Relaxed structures from a DFT study of Mo on Si's site at the Lomer edge dislocation in Si (Fd-3m)

They can include metastable forms and reference structures, such as a clean host or a free molecule. Learned potentials proposed many of the starting structures, and made any amorphous part.

The defect in the dipole's cell (MoSi559, charge +2, net moment 1.8 μB), relaxed in r2SCAN:
560
Lattice="19.118 -19.3038 -1.9265 19.1181 19.3038 1.9234 0 0 15.3992" pbc="T T T"
Si 19.153 -17.244 -0.002
Si 21.184 -15.867 -0.003
Si 17.318 -15.848 -0.003
Si 15.88 -11.684 -0.002
Si 19.616 -11.743 -0.003
Si 23.462 -11.734 -0.003
Si 12.086 -11.608 -0.001
Si 25.445 -10.372 -0.003
Si 14.013 -10.328 -0.002
Si 17.771 -10.321 -0.003
Si 21.542 -10.348 -0.003
Si 8.273 -6.464 0
Si 12.113 -6.469 -0.001
Si 15.819 -6.317 -0.002
Si 19.534 -6.189 -0.002
Si 23.402 -6.164 -0.002
Si 27.356 -6.04 -0.003
Si 31.278 -6.041 -0.003
Si 10.195 -5.23 -0.001
Si 6.49 -5.011 0
Si 13.899 -5.019 -0.002
Si 17.577 -4.819 -0.002
Si 21.404 -4.8 -0.002
Si 25.3 -4.739 -0.002
Si 33.337 -4.742 -0.003
Si 29.318 -4.579 -0.004
Si 9.009 -1.234 -0.001
Si 11.392 -1.237 0
Si 5.412 -0.756 0.001
Si 14.992 -0.759 -0.001
Si 1.538 -0.702 0.002
Si 18.878 -0.7 0.003
Si 35.899 -0.664 -0.001
Si 22.778 -0.647 0.012
Si 31.975 -0.566 -0.012
Si 26.748 -0.525 -0.005
Si 18.835 -18.591 1.923
Si 17.55 -14.493 1.919
Si 21.379 -14.497 1.921
Si 19.508 -13.113 1.919
Si 23.385 -13.137 1.921
Si 15.792 -12.998 1.918
Si 10.187 -9.011 1.922
Si 14.03 -9.032 1.917
Si 17.778 -8.983 1.92
Si 21.547 -8.955 1.921
Si 25.448 -8.936 1.922
Si 29.313 -8.931 1.922
Si 8.259 -7.738 1.924
Si 12.121 -7.746 1.922
Si 15.879 -7.637 1.92
Si 19.625 -7.56 1.921
Si 23.469 -7.57 1.921
Si 27.377 -7.488 1.922
Si 10.198 -3.986 1.924
Si 6.589 -3.71 1.925
Si 13.808 -3.717 1.922
Si 17.393 -3.459 1.921
Si 21.231 -3.424 1.921
Si 25.187 -3.337 1.921
Si 33.466 -3.347 1.923
Si 29.338 -3.121 1.922
Si 8.512 -2.467 1.924
Si 11.887 -2.471 1.924
Si 4.987 -2.088 1.925
Si 15.411 -2.094 1.923
Si 19.212 -2.052 1.922
Si 23.091 -2.018 1.921
Si 35.564 -2.017 1.923
Si 27.098 -1.895 1.921
Si 31.574 -1.898 1.923
Mo 26.859 1.824 1.919
Si 7.937 1.901 1.924
Si 12.467 1.899 1.924
Si 3.92 2.027 1.924
Si 16.494 2.025 1.924
Si 20.408 2.07 1.923
Si 24.225 2.128 1.922
Si 34.421 2.104 1.922
Si 30.836 2.502 1.924
Si 10.199 3.115 1.924
Si 6.034 3.346 1.923
Si 14.37 3.345 1.924
Si 18.349 3.444 1.924
Si 22.227 3.521 1.924
Si 28.749 3.528 1.922
Si 32.795 3.725 1.921
Si 25.798 3.955 1.924
Si 8.255 7.482 1.924
Si 12.132 7.482 1.924
Si 16.04 7.571 1.924
Si 19.878 7.572 1.924
Si 23.598 7.65 1.924
Si 27.364 7.745 1.924
Si 10.194 8.924 1.924
Si 14.058 8.933 1.924
Si 17.953 8.963 1.925
Si 21.712 9.008 1.925
Si 25.451 9.023 1.924
Si 29.301 9.008 1.923
Si 23.681 13.006 1.925
Si 16.111 13.138 1.924
Si 19.973 13.121 1.925
Si 18.106 14.506 1.925
Si 21.924 14.5 1.925
Si 29.181 5.042 3.714
Si 19.191 -17.249 3.848
Si 21.206 -15.866 3.846
Si 17.373 -15.845 3.846
Si 15.877 -11.686 3.842
Si 19.615 -11.744 3.844
Si 23.461 -11.734 3.845
Si 12.065 -11.634 3.798
Si 25.444 -10.372 3.846
Si 10.191 -10.288 3.848
Si 13.997 -10.346 3.821
Si 17.769 -10.322 3.843
Si 21.541 -10.349 3.844
Si 8.274 -6.465 3.849
Si 12.114 -6.47 3.846
Si 15.819 -6.318 3.843
Si 19.534 -6.189 3.844
Si 23.402 -6.164 3.844
Si 27.356 -6.041 3.847
Si 31.278 -6.041 3.848
Si 10.196 -5.231 3.848
Si 6.491 -5.011 3.85
Si 13.9 -5.02 3.846
Si 17.578 -4.819 3.845
Si 21.404 -4.8 3.844
Si 25.3 -4.739 3.845
Si 33.336 -4.742 3.849
Si 29.318 -4.579 3.848
Si 9.01 -1.234 3.849
Si 11.393 -1.237 3.848
Si 5.412 -0.756 3.85
Si 14.992 -0.76 3.846
Si 1.537 -0.702 3.849
Si 18.877 -0.701 3.842
Si 35.899 -0.664 3.847
Si 22.779 -0.647 3.83
Si 26.751 -0.527 3.849
Si 12.856 0.549 3.849
Si 7.546 0.552 3.849
Si 3.598 0.673 3.849
Si 16.809 0.671 3.848
Si 20.707 0.718 3.846
Si 34.081 0.759 3.849
Si 10.195 4.574 3.849
Si 6.163 4.743 3.848
Si 14.225 4.74 3.849
Si 18.12 4.808 3.849
Si 32.98 5.018 3.841
Si 8.229 6.035 3.848
Si 12.159 6.034 3.848
Si 16.116 6.168 3.848
Si 19.976 6.205 3.848
Si 31.105 6.35 3.794
Si 25.452 10.305 3.849
Si 14.059 10.368 3.849
Si 16.036 11.736 3.85
Si 12.131 11.817 3.849
Si 20.304 17.259 3.849
Si 31.974 -0.566 3.857
Si 24.62 0.792 3.859
Si 30.555 1.242 3.863
Si 28.208 1.277 3.903
Si 21.935 4.835 3.865
Si 25.566 5.101 3.905
Si 23.645 6.37 3.871
Si 27.405 6.479 3.854
Si 21.717 10.338 3.852
Si 17.955 10.352 3.85
Si 23.608 11.695 3.85
Si 19.871 11.756 3.851
Si 18.291 15.875 3.85
Si 22.121 15.855 3.85
Si 18.84 -18.59 5.773
Si 17.573 -14.488 5.771
Si 21.39 -14.496 5.771
Si 19.523 -13.108 5.771
Si 23.391 -13.135 5.771
Si 15.82 -12.99 5.773
Si 10.194 -9.008 5.773
Si 14.024 -9.044 5.751
Si 17.777 -8.984 5.768
Si 21.546 -8.956 5.769
Si 25.447 -8.937 5.771
Si 29.313 -8.931 5.772
Si 8.263 -7.739 5.774
Si 12.126 -7.744 5.771
Si 15.872 -7.645 5.761
Si 19.625 -7.559 5.768
Si 23.468 -7.57 5.769
Si 27.376 -7.488 5.771
Si 10.198 -3.987 5.773
Si 6.589 -3.711 5.775
Si 13.808 -3.719 5.771
Si 17.39 -3.461 5.769
Si 21.23 -3.42 5.762
Si 25.176 -3.342 5.769
Si 33.463 -3.348 5.777
Si 29.323 -3.12 5.775
Si 8.512 -2.468 5.773
Si 11.887 -2.472 5.773
Si 4.987 -2.087 5.775
Si 15.409 -2.094 5.772
Si 19.208 -2.05 5.77
Si 23.085 -2.005 5.766
Si 35.56 -2.014 5.772
Si 27.076 -1.899 5.784
Si 31.567 -1.905 5.78
Si 7.94 1.901 5.774
Si 12.455 1.897 5.773
Si 3.935 2.025 5.774
Si 16.46 2.022 5.773
Si 20.321 2.051 5.773
Si 24.121 2.109 5.78
Si 34.508 2.096 5.772
Si 27.621 2.458 5.818
Si 30.998 2.49 5.783
Si 10.196 3.113 5.773
Si 6.041 3.346 5.773
Si 14.351 3.343 5.773
Si 18.304 3.436 5.773
Si 22.129 3.463 5.777
Si 25.719 3.732 5.781
Si 32.917 3.729 5.775
Si 29.292 3.992 5.755
Si 8.255 7.482 5.773
Si 12.132 7.481 5.773
Si 16.04 7.57 5.774
Si 19.879 7.57 5.777
Si 23.595 7.661 5.797
Si 27.38 7.754 5.778
Si 10.194 8.923 5.773
Si 14.058 8.933 5.773
Si 17.954 8.961 5.775
Si 21.707 9.012 5.784
Si 25.456 9.021 5.773
Si 23.681 13.007 5.775
Si 16.111 13.138 5.775
Si 19.973 13.121 5.776
Si 18.106 14.506 5.775
Si 21.924 14.5 5.775
Si 19.194 -17.248 7.698
Si 21.209 -15.865 7.696
Si 17.379 -15.843 7.697
Si 15.893 -11.677 7.698
Si 19.623 -11.74 7.696
Si 23.465 -11.733 7.696
Si 12.115 -11.565 7.699
Si 25.446 -10.371 7.697
Si 10.193 -10.285 7.699
Si 14.038 -10.3 7.698
Si 17.781 -10.314 7.697
Si 21.547 -10.345 7.696
Si 8.277 -6.465 7.699
Si 12.117 -6.472 7.698
Si 15.811 -6.333 7.694
Si 19.532 -6.188 7.692
Si 23.397 -6.168 7.693
Si 27.352 -6.043 7.697
Si 31.276 -6.042 7.698
Si 10.198 -5.232 7.698
Si 6.493 -5.012 7.699
Si 13.9 -5.02 7.697
Si 17.57 -4.828 7.694
Si 21.402 -4.797 7.691
Si 25.294 -4.745 7.695
Si 33.336 -4.744 7.7
Si 29.313 -4.581 7.699
Si 9.008 -1.236 7.698
Si 11.389 -1.239 7.699
Si 5.413 -0.757 7.7
Si 14.98 -0.763 7.697
Si 1.539 -0.702 7.7
Si 18.851 -0.711 7.697
Si 22.731 -0.665 7.696
Si 35.899 -0.664 7.698
Si 26.668 -0.552 7.706
Si 31.958 -0.547 7.699
Si 12.847 0.549 7.698
Si 7.547 0.552 7.699
Si 3.6 0.674 7.699
Si 16.791 0.669 7.698
Si 20.667 0.708 7.698
Si 24.542 0.766 7.701
Si 34.087 0.767 7.697
Si 28.125 1.231 7.726
Si 30.502 1.244 7.7
Si 10.195 4.573 7.698
Si 6.167 4.743 7.698
Si 14.222 4.74 7.698
Si 18.115 4.807 7.698
Si 21.928 4.82 7.7
Si 25.604 5.035 7.702
Si 33.013 5.027 7.698
Si 29.3 5.229 7.692
Si 8.231 6.035 7.698
Si 12.158 6.034 7.698
Si 16.113 6.168 7.698
Si 19.977 6.199 7.699
Si 23.676 6.321 7.701
Si 27.391 6.48 7.701
Si 31.217 6.465 7.692
Si 21.715 10.341 7.707
Si 25.457 10.304 7.699
Si 14.059 10.367 7.699
Si 17.955 10.352 7.7
Si 16.036 11.735 7.7
Si 23.611 11.693 7.699
Si 12.131 11.816 7.699
Si 19.87 11.758 7.703
Si 18.288 15.878 7.699
Si 22.12 15.856 7.7
Si 20.303 17.261 7.698
Si 18.84 -18.59 9.623
Si 17.573 -14.488 9.623
Si 21.39 -14.496 9.622
Si 19.523 -13.108 9.622
Si 23.391 -13.135 9.622
Si 15.82 -12.99 9.621
Si 10.194 -9.008 9.626
Si 14.026 -9.042 9.644
Si 17.78 -8.979 9.624
Si 21.546 -8.954 9.622
Si 25.446 -8.937 9.622
Si 29.313 -8.932 9.622
Si 8.263 -7.738 9.625
Si 12.126 -7.744 9.626
Si 15.874 -7.641 9.632
Si 19.628 -7.553 9.622
Si 23.467 -7.569 9.622
Si 27.375 -7.49 9.622
Si 10.197 -3.987 9.623
Si 6.588 -3.711 9.624
Si 13.805 -3.72 9.623
Si 17.384 -3.466 9.619
Si 21.219 -3.432 9.62
Si 25.165 -3.352 9.621
Si 33.461 -3.343 9.623
Si 29.317 -3.12 9.622
Si 8.51 -2.469 9.623
Si 11.886 -2.473 9.624
Si 4.987 -2.088 9.624
Si 15.404 -2.096 9.622
Si 19.199 -2.058 9.621
Si 23.066 -2.021 9.621
Si 35.561 -2.015 9.623
Si 27.063 -1.913 9.621
Si 31.564 -1.897 9.622
Si 7.94 1.9 9.623
Si 12.451 1.897 9.623
Si 3.937 2.026 9.624
Si 16.453 2.021 9.623
Si 20.31 2.053 9.622
Si 24.107 2.102 9.622
Si 34.513 2.099 9.622
Si 27.614 2.477 9.621
Si 30.996 2.478 9.623
Si 10.195 3.113 9.623
Si 6.042 3.346 9.623
Si 14.347 3.344 9.624
Si 18.295 3.437 9.623
Si 22.121 3.461 9.623
Si 25.7 3.73 9.622
Si 32.915 3.725 9.621
Si 29.302 3.988 9.622
Si 8.256 7.482 9.623
Si 12.132 7.481 9.623
Si 16.04 7.57 9.624
Si 19.878 7.568 9.624
Si 23.607 7.634 9.623
Si 27.378 7.756 9.623
Si 10.194 8.923 9.623
Si 14.058 8.932 9.624
Si 17.954 8.96 9.624
Si 21.718 8.996 9.625
Si 25.454 9.019 9.624
Si 23.683 13.006 9.624
Si 16.111 13.137 9.626
Si 19.97 13.126 9.625
Si 18.104 14.509 9.624
Si 21.925 14.5 9.624
Si 19.191 -17.249 11.548
Si 21.206 -15.866 11.546
Si 17.373 -15.845 11.547
Si 19.615 -11.742 11.549
Si 23.461 -11.734 11.547
Si 25.444 -10.371 11.547
Si 17.77 -10.319 11.548
Si 21.542 -10.347 11.548
Si 23.398 -6.167 11.549
Si 27.353 -6.042 11.546
Si 31.277 -6.041 11.547
Si 10.195 -5.231 11.549
Si 6.491 -5.011 11.55
Si 13.9 -5.019 11.55
Si 17.578 -4.817 11.55
Si 25.295 -4.745 11.548
Si 33.336 -4.744 11.545
Si 29.314 -4.581 11.545
Si 9.007 -1.236 11.548
Si 11.389 -1.239 11.549
Si 5.413 -0.757 11.55
Si 14.98 -0.763 11.547
Si 18.851 -0.711 11.546
Si 22.731 -0.665 11.546
Si 35.899 -0.664 11.547
Si 26.668 -0.552 11.537
Si 31.959 -0.547 11.546
Si 12.847 0.549 11.548
Si 7.547 0.552 11.549
Si 3.6 0.674 11.549
Si 16.791 0.669 11.548
Si 20.666 0.707 11.546
Si 24.542 0.766 11.543
Si 34.087 0.767 11.545
Si 28.125 1.232 11.516
Si 30.502 1.244 11.545
Si 10.195 4.573 11.549
Si 6.167 4.743 11.548
Si 14.222 4.74 11.549
Si 18.115 4.807 11.549
Si 21.927 4.821 11.546
Si 25.604 5.035 11.542
Si 33.012 5.027 11.544
Si 8.231 6.035 11.549
Si 12.158 6.034 11.549
Si 16.113 6.167 11.549
Si 19.976 6.2 11.548
Si 23.676 6.32 11.546
Si 27.391 6.48 11.545
Si 21.715 10.342 11.542
Si 25.457 10.304 11.548
Si 14.058 10.367 11.549
Si 17.956 10.351 11.548
Si 16.036 11.734 11.549
Si 23.611 11.694 11.549
Si 12.131 11.815 11.549
Si 19.87 11.758 11.546
Si 22.12 15.855 11.549
Si 20.304 17.26 11.548
Si 15.878 -11.684 11.551
Si 12.066 -11.633 11.599
Si 10.19 -10.289 11.551
Si 13.997 -10.345 11.573
Si 8.273 -6.464 11.55
Si 12.114 -6.469 11.551
Si 15.82 -6.316 11.551
Si 19.534 -6.186 11.55
Si 21.404 -4.796 11.551
Si 1.54 -0.703 11.55
Si 29.299 5.228 11.552
Si 31.217 6.464 11.552
Si 18.289 15.877 11.55
Si 27.621 2.457 13.424
Si 23.594 7.661 13.449
Si 18.836 -18.591 13.472
Si 17.55 -14.492 13.475
Si 21.379 -14.497 13.472
Si 19.508 -13.112 13.472
Si 23.385 -13.137 13.472
Si 15.793 -12.997 13.474
Si 10.187 -9.011 13.477
Si 14.03 -9.032 13.478
Si 17.777 -8.983 13.473
Si 21.547 -8.955 13.473
Si 25.447 -8.936 13.472
Si 29.313 -8.931 13.472
Si 8.259 -7.738 13.475
Si 12.121 -7.746 13.475
Si 15.878 -7.637 13.474
Si 19.625 -7.559 13.472
Si 23.468 -7.57 13.473
Si 27.376 -7.488 13.472
Si 10.197 -3.985 13.474
Si 6.588 -3.71 13.475
Si 13.807 -3.716 13.474
Si 17.393 -3.456 13.475
Si 21.231 -3.419 13.479
Si 25.176 -3.341 13.473
Si 33.464 -3.348 13.469
Si 29.323 -3.119 13.469
Si 8.51 -2.467 13.474
Si 11.887 -2.471 13.474
Si 4.987 -2.087 13.475
Si 15.409 -2.093 13.473
Si 19.21 -2.047 13.475
Si 23.085 -2.005 13.477
Si 35.561 -2.015 13.472
Si 27.076 -1.898 13.459
Si 31.568 -1.905 13.464
Si 7.94 1.9 13.474
Si 12.455 1.897 13.474
Si 3.935 2.025 13.474
Si 16.459 2.022 13.473
Si 20.32 2.051 13.471
Si 24.12 2.109 13.463
Si 34.509 2.096 13.471
Si 30.998 2.49 13.462
Si 10.196 3.113 13.474
Si 6.041 3.346 13.473
Si 14.351 3.344 13.474
Si 18.303 3.436 13.474
Si 22.128 3.463 13.469
Si 25.718 3.732 13.464
Si 32.917 3.729 13.468
Si 29.291 3.991 13.489
Si 8.255 7.482 13.474
Si 12.132 7.481 13.474
Si 16.039 7.57 13.474
Si 19.879 7.57 13.471
Si 27.379 7.752 13.469
Si 10.193 8.923 13.474
Si 14.058 8.932 13.474
Si 17.954 8.96 13.474
Si 21.707 9.012 13.465
Si 25.456 9.021 13.474
Si 23.681 13.007 13.473
Si 16.111 13.137 13.473
Si 19.973 13.121 13.473
Si 18.106 14.506 13.474
Si 21.924 14.501 13.474
Si 28.21 1.276 15.339
Si 25.564 5.099 15.341
Si 12.855 0.55 15.398
Si 7.546 0.552 15.399
Si 3.598 0.673 15.399
Si 16.808 0.672 15.398
Si 20.707 0.718 15.4
Si 24.617 0.793 15.385
Si 34.082 0.759 15.393
Si 30.556 1.242 15.383
Si 10.195 4.574 15.398
Si 6.163 4.743 15.398
Si 14.225 4.74 15.399
Si 18.119 4.808 15.399
Si 21.934 4.834 15.381
Si 32.98 5.019 15.402
Si 8.229 6.035 15.399
Si 12.159 6.034 15.399
Si 16.115 6.168 15.399
Si 19.975 6.205 15.4
Si 23.644 6.37 15.376
Si 31.106 6.351 15.449
Si 27.404 6.476 15.394
Si 21.717 10.338 15.396
Si 25.452 10.305 15.398
Si 14.059 10.367 15.398
Si 17.955 10.352 15.398
Si 16.036 11.736 15.398
Si 23.608 11.695 15.398
Si 12.131 11.816 15.398
Si 19.871 11.756 15.398
Si 18.289 15.876 15.399
Si 22.119 15.855 15.4
Si 20.303 17.26 15.399
Si 29.182 5.042 15.53
